Computed values

With TASK, we obtain for cubic potassium hexabromoplatinate(IV) (+3.6% shear deformation between [110] and [001]) a computed band gap of 1.70 eV.